2×1-reconstructed (001) face of Si0.5Ge0.5 otherwise covered with hydrogen, band of the Si-Ge stretch of GeH3 bonded to Si (mixed with the motion of the slab's own bonds; 2 modes per cell) at the reacting site after the step Ge2H6(g) → GeH3* + GeH3* (at the two atoms of one dimer (bare Si and bare Si)), cell area 2.5 nm²
functional: rev-vdW-DF2
remark: the product may have lower forms
ω_harm (intensity-weighted mean): 398 cm^-1

non-crystalline Zn2SiO4, reaction Si-O + NH3 → Si-NH2 + H-O of one molecule with one Si-O bond, reaction at Si in 4-fold O coordination, cleaving a representative 1.64 Å bond to O that is linked to 1 Si and 2 Zn at 121° and 125° to the cleaved bond
functional: PBE0-D3(BJ) on r²SCAN+rVV10 geometries
remark: the same calculation in r2SCAN+rVV10 missed its lab check on reaction energies; a learned potential made the glass; other bonds change too; the search is unsure in glasses with a metal
ΔE_r with respect to the isolated gas molecule and the empty glass host (exothermic if < 0): 1.13 eV

CH3OH on the (100) surface of rhodium
functional: detailed balance with unit sticking on r²SCAN+rVV10//rev-vdW-DF2
remark: the same calculation in rev-vdW-DF2 missed its lab check on binding energies
log10 of the rate constant for desorption in s⁻¹ at 200 °C: 7.6
log10 of the rate constant for desorption in s⁻¹ at 300 °C: 9.0
log10 of the rate constant for desorption in s⁻¹ at 400 °C: 9.9

Cl at an interstitial site in amorphous In-Ga-Zn oxide (In:Ga:Zn = 1:4:1 at. ratio), relative to ½Cl2 with E_F at the conduction band minimum, for a site whose q = -1 configuration is chloride, Cl bridging two Zn atoms at 2.24 and 2.50 Å
functional: DD-PBE0
remark: a learned potential made the glass; not checked against measurements; one site in one model
charged-state formation energy (q = -1): -2.31 eV

α-cristobalite SiO2(101) with 2.4 OSiMe3 and 2.4 OH per nm², one impact of a neutral 50 eV Ar atom, incident along the normal, on a line that passes 1.79 Å from H 0.4 Å above the top and 1.19 Å from H 0.1 Å below the top, slab at 0 K, depths below the host's highest atom, negative above it
functional: r²SCAN molecular dynamics
remark: the slab is thin for this impact; one trajectory, not a mean
depth coordinate of the projectile at time 26.5 fs: 0.83 Å
depth coordinate of the projectile at time 30.9 fs: 1.48 Å
depth coordinate of the projectile at time 43.6 fs: 3.07 Å
depth coordinate of the projectile at time 50.5 fs: 3.40 Å
depth coordinate of the projectile at time 138.5 fs: 4.82 Å
depth coordinate of the projectile at time 260.4 fs: 5.36 Å

HZO (Pc), C-Sr pair (C_O–Sr_Hf), polar orthorhombic phase, Hf and Zr in alternate (001) planes, charge +1, spin 1/2, on the O site with 2 Hf and 2 Zr at a mean 2.19 Å, about C1 symmetry, nucleus: Sr with 7 O at 2.26 to 3.08 Å, part of the defect, 3.13 Å from the atom with the most spin
functional: HSE06
remark: this charge is never the stable one
⁸⁷Sr quadrupolar coupling constant C_Q: 103 MHz
η_EFG: 0.54
net spin within the atom's Voronoi cell: -0.001 electrons
d-orbital spin population in the atom's PAW sphere: -0.001 electrons

clean Mo(110), band of the O-C stretch of CH2 bonded to two Mo and O (one mode per cell) at the reacting site after the step OMe* → H2C=O* + H* (earlier: OMe is adsorbed alone), cell area 1.1 nm²
functional: PBEsol
remark: such values missed their lab check in r2SCAN+rVV10; the product may have lower forms
ν̃_harm: 883 cm^-1

ZrCl4(g) + 4/3 Si3H8(g) → ZrSi2(s) + 2 SiCl2(g) + 16/3 H2(g)
functional: r²SCAN+rVV10//rev-vdW-DF2
remark: this method missed its lab check, putting depositions too far uphill
ΔE_elec of reaction: 3.32 eV
reaction Gibbs energy at 200 °C with all gaseous species at partial pressures of 1 bar: 0.43 eV
reaction Gibbs energy at 300 °C with all gaseous species at partial pressures of 1 bar: -0.10 eV
reaction Gibbs energy at 400 °C with all gaseous species at partial pressures of 1 bar: -0.64 eV

regular Si atom (as a self-trapping site) near the interface of SiO2 on Si(001) (model 3), at a depth of 3.4 Å in amorphous SiO2 from interface 2, 4-fold coordinated by O
functional: r2SCAN
remark: one site in one model; shallow levels aren't counted
charge state stable for all Fermi levels in the Si band gap: 0.00 e

monoclinic ZrO2 (P21/c), La on Zr's site next to interstitial H, charge +1, spin 1/2, about C1 symmetry, nucleus: Zr with 7 O at 2.01 to 2.37 Å, 2.13 Å from the atom with the most spin
functional: DD-PBE0 on HSE06 geometries
remark: a lower, rearranged state exists
C_Q(⁹¹Zr): -45.4 MHz
net spin within the atom's Voronoi cell: -0.014 electrons

R-type MoSi2N4 bilayer with AbBcBbA BcCaCcB stacking, 4 GPa out-of-plane compression, bottom-to-top site notation, anions capitalized
functional: r²SCAN+rVV10
remark: not checked against measurements
interlayer separation measured between the facing planes of atoms: 2.737 Å
potential step ΔV (upper minus lower vacuum): 239.3 mV
interlayer shear mode frequency in the rigid-layer approximation: 26.3 cm^-1
rigid-layer breathing mode frequency: 51.8 cm^-1
ΔV (electrostatic potential averaged over atomic sites, top layer − bottom layer): 233.5 mV
electron transfer from the bottom layer to the top layer: -5.41 ×10¹² cm⁻²

4H-silicon carbide, pair made of Mg on the Si site and vanadium on the Si site, 4H polytype, charge -2, C1 symmetry, local vibrational mode: the 4th highest of 4, mostly of atoms other than the defect's Mg, in a phonon gap
functional: r2SCAN
fractional contribution to the mode kinetic energy from a C neighbour 2.10 Å away from the Mg of the defect: 0.58
normalised kinetic energy distribution (KED) weight of the Si atom contributing more to the mode out of 2 nearby: 0.07
fractional contribution of a nearby silicon atom to the kinetic energy of the mode (lesser of 2 such contributions): 0.07
fractional contribution of the defect's magnesium atom to the kinetic energy of the mode: 0.05
kinetic energy distribution (KED) fraction for one vanadium atom in the vicinity of the defect: 0.04

InF3 (01-12) surface, reaction In(NMe3)2* + 3 F* → In vacancy + InF3(NMe3)2(g) at a top In atom (originally bonded to 6 F), 1.17 nm² surface cell
functional: HSE06-D3(BJ)//r²SCAN+rVV10
remark: not checked against measurements; a state may be metastable
etch product desorption energy: 2.65 eV

the aqueous cleavage of the Ti-O bond of TiF3-OTi(OH)3 (a cluster model of TiO2) by F⁻, 3 further explicit waters, etchant at 1 mol/L, a path on which the metal first binds the new group
functional: ωB97M-V/C-PCM//B3LYP-D4
remark: this method missed its lab check; includes the metal's uptake of water; the metal may hold too few waters; forms with a further bridge, which can be much lower, were left out
Gibbs energy ΔG of the post-reactive complex relative to the reactants at infinite separation (25 °C): -68.7 kJ mol⁻¹

β-Si3N4(0001) bearing 6.0 NH2 groups and 6.0 NH groups per nm², reaction N-H* + SiHCl3 → N-SiHCl2* + HCl (first ligand exchange), 1.50 nm² surface cell
functional: ωB97M-V//r²SCAN+rVV10 with a CCSD(T) cluster correction
remark: not checked against measurements
adsorption energy prior to reaction, negative for binding: -0.69 eV
net reaction energy including product desorption, from separated reactants to separated products: -0.27 eV
energy of the adsorbed products relative to the separated reactants, before desorption: -0.76 eV
product desorption energy: 0.49 eV

gaseous NbPhCl4⁺, doublet, cation of: tetrachloro(phenyl)niobium
functional: ωB97X-D3(BJ)
minimum stockholder (Hirshfeld) spin population at an individual Cl atom: 0.00
maximum Hirshfeld atomic spin population for Cl: 0.18